Calculated properties

We ran DFT-r2SCAN on Cu3AsS4 (Pmn21) (+1.6% biaxial strain in the (001) plane, other dimensions held) and found that its strain energy Es is 4.794 meV/atom and its mean in-plane stress σ∥ (positive = tensile) is 2.842 GPa.